First-principles data

DyAu2In in Fm-3m, (110) surface, 4.9 Å film
functional: HSE06
calculated E_gap: 0.00 eV

ordered Hg0.25Zn0.75Se in P3m1, (11-20) face, film thickness 6.1 Å
functional: HISS
calculated E_gap: 3.01 eV

Ir2Co2NiAl5 in P2/m, (110) surface, 10.6 Å film
functional: BEEF-vdW
calculated E_gap: 0.00 eV

Ir2Ba in P4332, (001) face, film thickness 5.0 Å
functional: TASK
remark: doubtful: so small a gap may close between the k-points
calculated E_gap: 0.03 eV